| formula | space group | case | theory | VBM depth below vacuum [eV] |
|---|---|---|---|---|
| ordered ZnS0.8Te0.2(100) surface | No. 82 | 8.7 Å thick | HSE06 | 6.22 |
| InPoRb(110) surface | No. 63 | 8.9 Å thick | PBEsol | 4.34 |